First-principles data

[r2SCAN] La3Ti2N6 (I4/mmm): total magnetic moment per atom = 0.0 μ_B/atom
[r2SCAN] Li2RhAs (F-43m): total magnetic moment per atom = 0.0 μ_B/atom
[r2SCAN] orthorhombic perovskite praseodymium gallate (remark: 4f moments left out): total magnetic moment per atom = 0.0 μ_B/atom
[r2SCAN+rVV10] NiPtP4 (P2/m): total magnetic moment per atom = 0.0 μ_B/atom
[r2SCAN] lithium strontium germanate (Li2SrGeO4) (Pmn21): total magnetic moment per atom = 0.0 μ_B/atom
[r2SCAN+rVV10] Cs2Rb3AgSb2 (R-3m): total magnetic moment per atom = 0.0 μ_B/atom
[r2SCAN] ZrSe2 (Fd-3m): total magnetic moment per atom = 0.0 μ_B/atom
[r2SCAN] Li2MgSiS4 (Pc): total magnetic moment per atom = 0.0 μ_B/atom
[r2SCAN+rVV10] Ba4CaO5 (I4): total magnetic moment per atom = 0.0 μ_B/atom
[r2SCAN+D4] Ta2Te (P4/mmm): total magnetic moment per atom = 0.0 μ_B/atom
[r2SCAN+U] NiMnSc2O6 (R3): total magnetic moment per atom = 0.1 μ_B/atom
[HSE06] Cu3Ga5As2Se6 (P-42m): total magnetic moment per atom = 0.0 μ_B/atom
[r2SCAN+rVV10] nickel(II) telluride (NiTe) (F-43m): total magnetic moment per atom = 0.0 μ_B/atom
[r2SCAN] ZrNbAlC (P-6m2): total magnetic moment per atom = 0.0 μ_B/atom
[PBEsol] BaCaTl (I4mm): total magnetic moment per atom = 0.0 μ_B/atom
[r2SCAN+rVV10] Na3O (P-3m1): total magnetic moment per atom = 0.0 μ_B/atom
[r2SCAN+rVV10] rubidium hydroxide (RbOH) (Cmc21): total magnetic moment per atom = 0.0 μ_B/atom
[r2SCAN] sulfur mononitride (NS) (Cmc21): total magnetic moment per atom = 0.0 μ_B/atom
[r2SCAN] Tl4(OH)Cl3 (P1): total magnetic moment per atom = 0.0 μ_B/atom
[r2SCAN] Cs2KLaF6 (Fm-3m): total magnetic moment per atom = 0.0 μ_B/atom
[r2SCAN] NaBa4Zn2Ga3Bi (P-6m2): total magnetic moment per atom = 0.0 μ_B/atom
[r2SCAN+rVV10] KSrP (Pnma): total magnetic moment per atom = 0.0 μ_B/atom
[r2SCAN] Th3IrPt2Ga3 (P-62m): total magnetic moment per atom = 0.0 μ_B/atom
[rev-vdW-DF2] paralaurionite (lead hydroxychloride): total magnetic moment per atom = 0.0 μ_B/atom